formula; symmetry; functional; mean Ti–neighbor distance (3 nearest neighbors) [Å]; mean Ta–neighbor distance (3 nearest neighbors) [Å]
monoclinic Ta5Ti3C4; Cm, #8; DFT (r2SCAN); 2.164; 2.170